First-principles data

Within AM05, Sr3CaMg2Se6 (C2) (remark: doubtful: the cell and its end members may not have kept one structure) is found to have an energy relative to the composition-weighted average of Ca2MgSe3 and Sr2MgSe3 in their Immm forms of 4.613 meV per atom.